Computed values

DFT (LDA) predicts that CoNiGe [Pmc21] has a density of states within about 0.4 eV of the Fermi level of 0.834 states/eV per atom.